BaCd₂K₂Te₄(010) slab [C2/m], 9.2-Å-thick slab / PBEsol+D3(BJ) / ionization energy 3.64 eV
S₃TeW₂ [C2/m], sheet, 3L / HISS (remark: doubtful) / ionization energy 5.82 eV
CdHgSe₂(010) slab [Cm], 4.3-Å-thick slab / DFT-HSE06 / ionization energy 6.03 eV
K₂PRb(110) slab [Fm3̄m], 8.4-Å-thick slab / DFT-PBEsol / ionization energy 2.55 eV
AuCoNa₂O₄(010) slab [Amm2], 7.2-Å-thick slab / DFT-HSE06 (remark: not the ground state) / ionization energy 5.69 eV
La2ZnPtO6 [R-3], (11-20) surface, 11.4 Å film / DFT-HSE06 / ionization energy 6.41 eV
MgSe₃Zn₂(100) slab [I4̄m2], 6.1-Å-thick slab / HSE03 / ionization energy 6.24 eV
CaSe2O5 [C2/c], (001) surface, 5.4 Å film / DFT-HSE06 / ionization energy 7.26 eV
BaF₄Mn(010) slab [Cmc2₁], 22.6-Å-thick slab / LDA+U (remark: not the ground state) / ionization energy 4.99 eV
InGaWO6 [P-421m], (100) surface, 7.0 Å film / HISS+SOC (remark: doubtful: the cells may differ in a second way, such as a distortion that only some of them made, so their differences needn't come from the stated change) / ionization energy 9.49 eV
AsCoTe(001) slab [P2₁3], 11.8-Å-thick slab / HISS / ionization energy 5.49 eV
SrTa2O6 [P-31m], (11-20) surface, 10.6 Å film / r2SCAN+rVV10 / ionization energy 8.02 eV